HF attack on a Hf(OH)3-OHf(OH)3 cluster representing HfO2 with Hf–O bond rupture in aqueous medium, no further explicit waters, etchant at 1 mol/L, a path on which the metal first binds the new group; r2SCAN-D4/SMD//B3LYP-D4 (remark: this method missed its lab check; the metal has fewer neighbors than in many solids, so may react far more easily than its film; the metal may hold too few waters; ωB97M-V's barriers on metals are below measured ones; forms with a further bridge, which can be much lower, were left out); Gibbs energy barrier at 25 °C (largest rise from the reactants or any minimum reached first): 60.3 kJ/mol; log10 of the Eyring rate per bond in s⁻¹ (25 °C, 1 mol/L of etchant): 2.2
a-HfO2-coated a-InGaZn4O7, Ga atom (bonded to 3 O at 1.86 to 1.89 Å and 1 N at 1.93 Å; bonded to the added N; 0.4 Å into the amorphous InGaZn4O7 from the interface) at an O vacancy with added N (charge +1; 0.2 Å into the amorphous HfO2 from the interface) in a stack; r2SCAN ΔSCF on HSE06 geometries (remark: atoms' shifts narrowly missed their lab check; one small model of the interface); core-level Ga 2p binding-energy shift (relative to the same atom without the defect): -0.03 eV
a free-standing (100) film of 6 cation layers cut from β (C2/m) Ga2O3, indexed on a 12.2 × 3.0 × 5.8 Å cell, 2×1 cell, bare, doped with 2 N for O and 1 O vacancy per 35 Å² cell, dopants in the middle layers; r2SCAN+rVV10 (remark: not checked against measurements); mean change on doping in the bond vectors of cation layer 1 (counted from the surface, mean of both faces): 0.03 Å; mean change on doping in the bond vectors of cation layer 2 (counted from the surface, mean of both faces): 0.08 Å; mean change on doping in the bond vectors of cation layer 3 (counted from the surface, mean of both faces): 0.79 Å
decomposition of CH3CHC* into CH2CHC* and H* over the Mo/Si-terminated (110) facet of MoSi2 in its tetragonal phase; harmonic transition-state theory on r2SCAN+rVV10//rev-vdW-DF2 (remark: the same calculation in rev-vdW-DF2 missed its lab check on barriers); log10 of the forward rate constant in s⁻¹ (200 °C): 6.4; log10 of the forward rate constant in s⁻¹ (300 °C): 7.4; log10 of the forward rate constant in s⁻¹ (400 °C): 8.2; log10 of the backward rate constant in s⁻¹ (300 °C, per site at unit coverages): 7.9
interphase-boundary diffusion of P along coincidence-matched Rh(111)/β-Si3N4(0001), matched at 25:3 surface cells, rotated by 30°, Si3N4 strained by 2% and 2%; r2SCAN (remark: this method missed its lab check; an idealized interface); segregation energy from its most stable site in bulk Rh (negative if bound): -1.88 eV
fluorine interstitial at the coincident-site interface joining IrAl(110) to the O-terminated α-quartz-type SiO2(0001) face, one solute atom per 1.27 nm², matched at 10:6 surface cells, rotated by 0°, SiO2 strained by 1.4% and -0.6%; RPBE (remark: the same calculation in r2SCAN missed its lab check; an idealized interface, with no sites tried inside the SiO2; the partner has distorted; the conductor would break within itself first; the fracture surfaces are metastable; the bare oxygen-rich face may have a lower form); Rice-Wang change in the work of separation per solute atom (negative if embrittling) (solute on the IrAl fracture surface): -1.78 eV
hydroxylated monoclinic HfO2(001), with 7.6 bridging OH per nm², C atom (in C2H6HfN; bonded to 3 H and N; one of 2 alike) of the adsorbed product of the step O-H* + (O)2Hf(NMe2)2* → (O)3Hf(NMe2)* + HNMe2 (earlier: Hf(NMe2)4 binds at O-H and loses NMe2 as HNMe2, then the grafted group loses NMe2 as HNMe2 to another O-H), coverage 0.95 per nm²; r2SCAN+rVV10 (remark: the product may have lower forms); shortest bond length C-H: 1.09 Å; longest bond length C-H: 1.10 Å; bond length C-N: 1.45 Å; height above the adsorbate-free surface's top heavy atom: 3.9 Å
one additional N atom incorporated in an amorphous Al60Ti40 matrix, in one cell, at the highest saddle of the easiest endless path, with nearby atoms Al 1.90, Al 1.95, Ti 1.95, Ti 2.18 Å away, without zero-point energy; RPBE on rescaled r2SCAN geometries (remark: not checked against measurements; for H in metallic glasses such barriers are mostly above the measured ones; a learned potential made the glass); activation energy of permeation (per atom, from N2 gas): -0.52 eV; activation energy of diffusion: 1.73 eV
amorphous In-Ga-Zn oxide (In:Ga:Zn = 1:2:1), O atom (bonded to 1 In, 1 Ga and 2 Zn; 2.87 Å from the defect) at an O vacancy (charge +2; the missing O was bonded to 2 In and 1 Ga; nearest metals Ga at 2.4 Å, In at 2.4 Å, In at 2.4 Å, Zn at 3.0 Å and In at 3.6 Å); r2SCAN (remark: such values missed their lab check; a learned potential made the glass); quadrupole coupling C_Q of ¹⁷O: 3.79 MHz; field-gradient asymmetry η: 0.80
amorphous Al2O3 on amorphous SiO2, O vacancy (charge 0; 5.2 Å into the amorphous Al2O3 from the interface; nearest its centre are Al at 1.9 Å, Al at 2.1 Å and Al at 2.1 Å) in a stack; PBEsol on HSE06 geometries (remark: atoms' shifts narrowly missed their lab check; one small model of the interface); initial-state O 1s binding-energy shift caused by the defect (one atom 2.6 Å from the defect's centre, the higher in value of 2 sorts there): 0.28 eV; initial-state O 1s binding-energy shift caused by the defect (one atom 2.7 Å from the defect's centre, the 3rd highest in value of 3 sorts there): -0.17 eV; initial-state O 1s binding-energy shift caused by the defect (one atom 2.7 Å from the defect's centre, the 2nd highest in value of 3 sorts there): 0.03 eV; initial-state O 1s binding-energy shift caused by the defect (one atom 2.7 Å from the defect's centre, the highest in value of 3 sorts there): 0.21 eV; initial-state O 1s binding-energy shift caused by the defect (one atom 2.9 Å from the defect's centre): -0.01 eV; initial-state O 1s binding-energy shift caused by the defect (one atom 3.0 Å from the defect's centre): 0.22 eV
wurtzite gallium nitride in No. 186, pair made of a manganese-on-gallium substitution and interstitial nitrogen, charge 0, spin 5/2, about C1 symmetry, nucleus: Mn with 5 N at 1.89 to 2.07 Å, part of the defect and with the most spin; r2SCAN on HSE06 geometries (remark: transition-metal guests' couplings missed their lab check; a state with opposed spins is lower; not HSE06's ground state; the orbital term is left out, and may be large); isotropic ⁵⁵Mn hyperfine coupling a: -65.8 MHz; axial ⁵⁵Mn hyperfine coupling b (A∥ = a + 2b): -18.3 MHz
a-InGaZnO (In:Ga:Zn = 1:4:1), Zn atom (bonded to 4 O at 1.88 to 2.16 Å), defect-free, quenched sample 5; HSE06 on r2SCAN geometries (remark: such values missed their lab check; a learned potential made the glass); quadrupole coupling C_Q of ⁶⁷Zn: 29.8 MHz
AlSb in F-43m, interstitial Cu, charge +1; PBEsol (remark: its small supercell probably lowers the symmetry); distance from Cu to Al (the 3 nearest Al): 2.62 Å; distance from Cu to Sb (the 3 nearest Sb): 2.62 Å
aqueous oxidation of the Si-H bond of Si-H on the dimer of a nine-atom cage cut from Si(100) and capped with H (a cluster model of silicon) by H2SO5, 3 further explicit waters, etchant at 1 mol/L, its parts already together, one-step oxidation; ωB97M-V/SMD//B3LYP-D4 (remark: this method missed its lab check; the change with temperature is unreliable; B3LYP-D4 and ωB97M-V disagree, so the saddle may be misplaced; probably too high, as this functional overestimates saddles with a long O-O bond); Gibbs energy barrier at 80 °C (largest rise from the reactants or any minimum reached first): 147.9 kJ/mol; log10 of the Eyring rate per bond in s⁻¹ (80 °C, 1 mol/L of preassociated etchant): -9.0; Gibbs energy barrier at 130 °C (largest rise from the reactants or any minimum reached first): 156.7 kJ/mol; log10 of the Eyring rate per bond in s⁻¹ (130 °C, 1 mol/L of preassociated etchant): -7.4
amorphous InGaZnO4 generated with a cooling rate of 270 K/ps, Zn atom (bonded to 4 O; 3.80 Å from the defect) at an O vacancy with one H 4.0 Å away (charge -1; as H on metal; the missing O was bonded to 2 In and 1 Ga; the metals nearest to the vacant site are Zn at 1.7 Å, In at 2.0 Å, In at 2.5 Å, Zn at 3.0 Å and Ga at 3.5 Å); r2SCAN (remark: such values missed their lab check; a learned potential made the glass; it may ionize in a larger cell; metals trap two of the electrons, and in HSE06 such forms are almost never as stable as charge +1); quadrupole coupling C_Q of ⁶⁷Zn: -12.9 MHz; field-gradient asymmetry η: 0.57
diamond cubic Si in Fd-3m, Ga on Si's site next to In on Si's site, net spin 1 μB at charge -1 and 0 μB at charge -2; HSE06 (remark: the pair isn't bound at some charges; such barriers missed their lab check, and real ones can be far lower); classical capture barrier from the configuration-coordinate curves (electron capture at charge -1): 0.03 eV; Marcus capture barrier (electron capture at charge -1): 0.03 eV; Marcus capture barrier (hole capture at charge -2): 1.17 eV
bare MgO(100), ordered monolayer of the amine C4H11N (R-NH2 → RNH2*, R = butyl), 3.25 molecules per nm², 2 per cell; BEEF-vdW on rev-vdW-DF2 geometries (remark: this kind of calculation missed its lab check; such changes were mostly too negative); change in work function on coating (the step in the vacuum level, with no band bending): -1.09 eV
hydroxylated hexagonal La2O3(0001), with 10.0 OH per nm², Cl atom (bonded to Mo; accepting an H bond from O) of intact adsorbed MoO2Cl2, coverage 0.83 per nm²; r2SCAN on r2SCAN+rVV10 geometries (remark: one of several forms of this termination; the surface is metastable, as it has a lower form; partly dissociated, with a bond stretched by over 18%; a bond of the surface opens; a little less sure, as it converged slowly); Bader charge of Cl (with the core hole, counting its charge): 0.08 e; adsorbate's gain of Bader electrons with the core hole (which overstates the charge transfer): 0.26
bare Ta(110), reaction Ni(CO)4 → Ni(CO)3* + CO* (dissociative adsorption), 1.23 nm² cell; rev-vdW-DF2//r2SCAN+rVV10 (remark: r2SCAN+rVV10 missed its lab check on barriers); activation barrier (from the adsorbed state): 0.47 eV; transition-state energy (relative to the separated reactants): -5.88 eV; reverse barrier: 0.10 eV
aqueous cleavage of the Si-O bond of SiF3-OAl(OH)3⁻ (a cluster model of a silicate of Al) by water (helped by H3PO4), 3 further explicit waters, etchant at 1 mol/L, associative path; LC-ωPBE-D3(BJ)/SMD//B3LYP-D4 (remark: this method missed its lab check; the change with temperature is unreliable; the vibrations don't confirm a saddle; the metal has fewer neighbors than in many solids, so may react far more easily than its film; the metal may hold too few waters; forms with a further bridge, which can be much lower, were left out); log10 of the Eyring rate per bond in s⁻¹ (80 °C, 1 mol/L of etchant): 5.9; log10 of the Eyring rate per bond in s⁻¹ (160 °C, 1 mol/L of etchant): 4.6
the reaction TiI4* → TiI3* + I* on Al-terminated γ-TiAl(110) precovered with 8.8 CH3 per nm², 1.37 nm² cell; RPBE//rev-vdW-DF2 (remark: the layer has a lower arrangement that the search missed; the surface itself rearranges; may include the slab's own magnetism; counts from the reactant's rearranged layer; the search may have missed a lower arrangement of the layer; may include a further rebuilding of the surface; the layer is metastable; it binds differently on the clean surface; DFT didn't follow the whole path; the clean surface's value is doubtful); energy of the transition state less that on the clean surface, both relative to the gas: 0.98 eV
ordered Hf0.5Zr0.5O2 in No. 2, palladium-on-zirconium substitution, an ordered alloy; r2SCAN with HSE06 band edges (remark: less sure for a partly filled d or f shell; an unsure finite-size correction; the host's gap may be too narrow); transition level above valence band (-3/-4): 4.76 eV; transition level below conduction band (-3/-4): 0.62 eV
the reaction Co(Me-amd)2* → Co(CH3NC(CH2)NCH3)(Me-amd)* + H* on Si-terminated CoSi2(111) precovered with 6.1 I per nm², 1.49 nm² cell, Me-amd: N,N'-dimethylacetamidinate; r2SCAN+rVV10//rev-vdW-DF2 (remark: the same calculation in rev-vdW-DF2 missed its lab check on clean surfaces' barriers; the surface itself rearranges; the search may have missed a lower arrangement of the layer; may be bound too weakly, as this method favours another spin); energy of the transition state relative to the gas-phase reactant: 0.83 eV
wurtzite ZnO in P63mc, Ir on Zn's site, charge +1, spin 1, about Cs symmetry, nucleus: Zn with 4 O at 1.95 to 1.96 Å, 3.4 Å from the atom with the most spin, mean of 2 alike; DD-PBE0 on HSE06 geometries (remark: the isotropic part lacks core polarization); isotropic ⁶⁷Zn hyperfine coupling a: 4.97 MHz; axial ⁶⁷Zn hyperfine coupling b (A∥ = a + 2b): 0.59 MHz